Computed values

* Li2RhSi2 (space group No. 166): r²SCAN Rh 4d orbital occupancy per atom 8.5, normalized first moment of the occupied Rh 4d projected density of states about E_F -3.27 eV, Si 3p orbital occupancy per atom 3.0, normalized first moment of the occupied Si 3p projected density of states about E_F -3.79 eV
* C30H24CoN4O14 (space group No. 2): r2SCAN+rVV10 net magnetization 0.052 T